Formula; Space group; System; Functional; Remark; Isotropic ²⁹Si hyperfine coupling a [MHz]; Axial ²⁹Si hyperfine coupling b (A∥ = a + 2b) [MHz]
diamond cubic silicon; Fd-3m; nearest-neighbor Ge_{Si}–Zn_{Si} pair, charge -1, spin 1/2, about Cs symmetry, nucleus: Si with 4 Si at 2.36 Å, 3.81 Å from the atom with the most spin, mean of 2 alike; HSE06; "sensitive to the k-mesh; the isotropic part lacks core polarization"; -17.4; -4.80